Within hybrid DFT (HSE06), a Sb substitutional on Ga (Sb_Ga) in GaAl3P4 (P-43m, no. 215) (an ordered alloy) is found to have a distance from the Sb atom to its nearest neighbour, P (charge +2) of 2.48 Å, a displacement of the Sb atom from the lattice site (charge +2) of 0.00 Å, a distance from the Sb atom to its nearest neighbour, P (charge 0) of 2.63 Å and a displacement of the Sb atom from the lattice site (charge 0) of 0.03 Å.